{"formula": "NaBa2AlO4", "sg": "P213", "xc": "r2SCAN meta-GGA", "magnetic moment [μB per atom]": 0.0}
{"formula": "NiNb3F18", "sg": "R-3", "xc": "HSE06 hybrid DFT", "calculated band gap [eV]": 3.3}
{"formula": "Cu24Al7Sn", "sg": "Imm2", "case": "dilute Sn impurity", "xc": "r2SCAN meta-GGA", "heat of solution of the dopant [eV]": 0.51, "heat of solution of the dopant at saturation [eV]": 0.51, "change of volume by one atom of the dopant [Å³]": 8.1, "binding energy of the dopant with a vacancy [eV]": 0.29}
{"formula": "La4Ti26N39", "sg": "P1", "xc": "r2SCAN meta-GGA", "calculated band gap [eV]": 0.4}